Calculated properties

Pt3Fe2Co (Pmm2) by TM (remark: doubtful: it includes the strain energy of another functional's geometry) -> ΔH_f -0.09 eV atom⁻¹
Pb5Se4Te (I4/m) by r²SCAN -> ΔH_f -0.63 eV atom⁻¹